DFT results

Within PBEsol with spin-orbit coupling in second variation, KO₃ (I4/mcm) (remark: hardly tested for such a crystal) is found to have an orbital moment of the most magnetic atom in PBEsol of 0.00 μB.